crystal	symmetry	system	method	remark	result
a-InGaO (In:Ga = 1:5)	-	O atom (bonded to 3 Ga; 3.28 Å from the defect) at interstitial H (charge +1; as a hydroxyl; nearest metals Ga at 2.3 Å, Ga at 2.6 Å, Ga at 2.8 Å, Ga at 2.8 Å and Ga at 2.8 Å)	HSE06 on r2SCAN geometries	such values missed their lab check; a learned potential made the glass	C_Q(¹⁷O) 3.86 MHz
diamond (C)	-	carbon interstitial complexed with germanium on a lattice site, in its lowest form at each charge	HSE06	-	hydrostatic strain-induced shift in formation energy for charge state q = -1 at ΔV/V = -1.5%, with EF at the valence band maximum 940 meV; hydrostatic strain-induced shift in formation energy for charge state q = -1 at ΔV/V = +1.5%, with EF at the valence band maximum -917 meV; change in defect formation energy at -2% biaxial strain in the (001) plane, most favorable orientation, charge state -1, Fermi level at the VBM 1206 meV; change in defect formation energy at +2% biaxial strain in the (001) plane, most favorable orientation, charge state -1, Fermi level at the VBM -2806 meV; formation energy at -1% strain under [110] uniaxial stress relative to the unstrained crystal, charge state -1, energetically most favourable orientation, Fermi level at the valence band maximum 225 meV; formation energy at +1% strain under [110] uniaxial stress relative to the unstrained crystal, charge state -1, energetically most favourable orientation, Fermi level at the valence band maximum -768 meV
molybdenum nitride MoN	Pnma, #62	chromium interstitial migration, axes b < c < a	r2SCAN	not checked against measurements; the perfect host can distort, which makes this less sure	Em along [010] 3.41 eV; upper bound on the migration barrier within the (001) plane 3.58 eV; upper-bound activation energy for migration in three dimensions 3.90 eV; dissolution energy of Cr at the rate-limiting saddle point (reference: bulk chromium) 8.23 eV
ordered Mg0.5Zn0.5Se	P-4m2, #115	tin-for-magnesium substitution, an ordered alloy	DD-RSH-CAM	a further charge may be stable	most positive thermodynamically stable charge state 2 e; lowest charge state that is stable 0.00 e
initially clean Si(100)-p(2×2) with buckled dimers after adsorption of 10.2 I atoms per nm²	-	reaction 1/2 I2(g) → I(surface), 1.18 nm² cell	RPBE//r2SCAN+rVV10	r2SCAN+rVV10 missed its lab check on metals; a rebuilt layer, which a real surface needn't reach	mean energy of reaction for building up this coverage from zero -0.75 eV; mean energy change of the reaction on going from 8.5 nm⁻² to this coverage -0.17 eV
dissociation of adsorbed CH3OH into adsorbed CH3O and H on N(CH3)2-precovered Mo(110) (4.5 N(CH3)2 per nm²)	-	1.12 nm² cell	rev-vdW-DF2	the layer rearranges into a higher form than its reference, and a lower one may exist	O-H separation at the saddle point for the dissociating bond 1.15 angstrom; magnitude of the imaginary frequency at the transition state in the rigid-slab approximation 773 cm-1; net adsorbate charge at the transition state from Bader analysis -0.36 e; zero-point energy correction to the forward activation energy -0.16 eV
a single Mo adatom on two layers of pseudomorphic W on Ru(0001)	-	-	RPBE	the same calculation in r2SCAN+rVV10 missed its lab check on metal adatoms; probably depends on the cell's size; the added element's arrangement is assumed	E_ads (vs. isolated atom, negative = bound) -4.823 eV
the reaction Co(EtCp)* → Co* + (EtCp)* on Co/Si-terminated CoSi2(110)	-	-	rev-vdW-DF2	-	Co-C separation at the saddle point for the dissociating bond 2.79 angstrom; magnitude of the imaginary frequency at the transition state in the rigid-slab approximation 23 cm-1; net adsorbate charge at the transition state from Bader analysis -0.43 e; zero-point energy correction to the forward activation energy -0.08 eV
monoclinic HfO2	P21/c, #14	tin-for-hafnium substitution complexed with a lanthanum-for-hafnium substitution, charge 0, spin 1/2, about C1 symmetry, nucleus: Hf with 7 O at 2.00 to 2.34 Å, 2.17 Å from the atom with the most spin	DD-PBE0 on HSE06 geometries	the isotropic part lacks core polarization	A_iso(¹⁷⁷Hf) -22.4 MHz; ¹⁷⁷Hf dipolar HFC A_dip (A∥ = A_iso + 2A_dip) -0.80 MHz
C on O's site with added H near the interface of amorphous SiO2 on amorphous InGaZnO4 (model 2)	-	3.4 Å into the amorphous InGaZnO4 from interface 2	HSE06	one site in one model; shallow levels aren't counted; the passivant doesn't stay bonded at the defect; includes a wider rearrangement of the stack	preferred charge state for a Fermi level at the valence band top of amorphous InGaZnO4 7 e; equilibrium charge state at EF = EC in a-InGaZnO4 -1 e
a Ga vacancy near the interface of HfO2 on GaN(0001)	-	6.1 Å into the GaN from interface 1, the Ga face, (0001), of GaN against HfO2, at a site bonded to 4 N	TASK	one site in one model; a metastable level in HSE06; the defect moves or rebonds away from this site; a broken-symmetry spin state; the same calculation in HSE06 missed its lab check	energy of the +2/+1 transition level relative to the valence-band edge of GaN 0.08 eV
reaction cyclo[C(CH3)N(CH3)SiHN(CH3)]* → SiHN(C(CH3)(NCH3))(CH3)* on Ni(111)	-	-	optB88-vdW//rev-vdW-DF2	not checked against measurements	reaction energy E_rxn, non-interacting separate adsorbates -0.42 eV
pristine β-Si3N4(0001)	-	Si atom (in C8H21N2Si; bonded to H and 2 N, and to N of the surface) of reacted SiH2(NEt2)2 (split into C8H21N2Si (on N and Si) and H (on Si)), coverage 0.67 per nm²	r2SCAN ΔSCF on r2SCAN+rVV10 geometries	its lab check passed, but had no case like this; the surface is metastable, as it has a lower form; other products may be lower	Si 2p3/2 BE (vs. E_vac of the adsorbate-free surface, one-point calibration to experiment) 107.53 eV; XPS chemical shift of Si 2p3/2 from the substrate component 0.72 eV; ΔBE_initial(Si 2p3/2) vs. substrate peak 0.60 eV; relaxation contribution to the Si 2p3/2 chemical shift with respect to the substrate peak 0.12 eV
monoclinic ZrO2	-	strontium-for-zirconium substitution complexed with a germanium-for-zirconium substitution, charge -2	r2SCAN	such values missed their lab check, which had only other elements	defect-induced change in the 3d binding energy of one zirconium atom 2.9 Å from the center of the defect (initial-state model, relative to the perfect crystal) -0.61 eV; defect-induced change in the 3d binding energy of one zirconium atom 3.0 Å from the center of the defect (initial-state model, relative to the perfect crystal) -0.36 eV
a-GaZnO (Ga:Zn = 1:2)	-	O atom (bonded to 1 Ga and 2 Zn; 3.75 Å from the defect) at an O vacancy (charge +2; the missing O was bonded to 4 Zn; nearest metals Zn at 2.4 Å, Zn at 2.5 Å, Zn at 2.7 Å, Zn at 2.8 Å and Zn at 3.2 Å)	LAK on r2SCAN geometries	such values missed their lab check; a learned potential made the glass	C_Q(¹⁷O) 4.85 MHz
antipolar orthorhombic (Pbca) HfO2 with La on 6.25% of the cation sites and compensating vacancies on 1.56% of the O sites	-	clamped to the polar phase's (001) plane at -2% biaxial strain, in its own lowest orientation, one quasi-random Hf30La2O63 cell	r2SCAN+rVV10	-	mean qB(La) 2.13 e; mean qB(Hf) 2.72 e; mean qB(O) -1.36 e
an extra Nb atom in amorphous Ti47N33O20	-	relaxed from the largest voids, mean over sites	RPBE on r2SCAN geometries	the same calculation in r2SCAN missed its lab check; a learned potential made the glass; other atoms move most in some hops; the glass settled further at some sites; single hops understate the barrier to diffusion	minimum single-hop barrier 1.40 eV; E_sol at the saddle point of the easiest hop, referenced to bulk Nb 2.12 eV
HfZrO4	Pc	Y on Zr's site next to interstitial H, polar orthorhombic phase, Hf and Zr in alternate (001) planes, charge +1, spin 1/2, about C1 symmetry	HSE06	a lower, rearranged state exists	total spin population on the H atoms 0.00 electrons; total spin population on the Hf atoms -0.03 electrons; total spin population on the O atoms 1.04 electrons; total spin population on the Y atoms 0.00 electrons; total spin population on the Zr atoms -0.01 electrons
HfSiO4	I41/amd	S on O's site next to a vacancy of O, in the lowest form on its migration path	HSE06	not checked against measurements	Ω_rel at q = 0 7.0 Å³
α-AlF3 (01-12) surface with one additional AlF3 unit on it	-	reaction Al* + F* + Hacnac(g) → Al(acnac)* + HF(g) (acnac = 4-iminopent-2-en-2-olate) at the added Al atom (originally bonded to 5 F), 1.92 nm² cell	RPBE//r2SCAN+rVV10	not checked against measurements; a state may be metastable	reaction energy for uptake of the ligand 0.30 eV
vacant O site near the interface of the ZrO2/SiO2 stack on the (001) face of Si	-	0.8 Å into the amorphous SiO2 from interface 3, the second interface of SiO2 with ZrO2, at a site bonded to 1 Si + 2 Zr	r2SCAN	one site in one model; one charge is only metastable; a nearby site is lower; a lower state of another sort isn't counted; the same calculation in HSE06 missed its lab check	E(0/-1) − EV, with EV of Si 1.03 eV
am-Al2O3 with a surface OH concentration of 7.2 per nm²	-	C atom (in C2H6In; bonded to 3 H and In; C-In 2.15 Å) of the adsorbed product of the step O-H* + InMe3 → O-InMe2* + CH4, coverage 0.90 per nm²	r2SCAN ΔSCF on r2SCAN+rVV10 geometries	its lab check passed, but had no case like this; one small patch, and a learned potential made the glass; the surface is metastable, as it has a lower form; the product may have lower forms	C 1s BE (vs. E_vac of the adsorbate-free surface, one-point calibration to experiment) 289.50 eV
Cl/Ge(001)-(2×1), Cl-covered everywhere but the reaction site	-	reaction C2H4(g) → C2H4* (addition to dangling bonds; one C atom bonds to each site) at the two atoms of one dimer (bare Ge and bare Ge), 2.56 nm² cell	r2SCAN+rVV10	-	TS bond distance C-Ge, shorter of the two bonds formed in the reaction 2.16 angstrom; TS bond distance C-Ge, longer of the two bonds formed in the reaction 2.85 angstrom; lower bound on the imaginary mode frequency at the first-order saddle point 145 cm-1
wurtzite ZnO	P63mc, #186	magnesium-for-zinc substitution complexed with a silver-for-zinc substitution, charge -1, atom: O with 1 Mg at 1.91 Å, 2 Zn at 1.91 Å and 1 Ag at 2.28 Å, 1.9 Å from the defect	r2SCAN ΔSCF	such values missed their lab check	ΔBE(O 1s) vs. defect-free bulk -1.18 eV; initial-state component of the oxygen 1s XPS chemical shift, referenced to the defect-free host -1.24 eV; final-state relaxation contribution to the O 1s BE shift from the perfect-lattice value 0.06 eV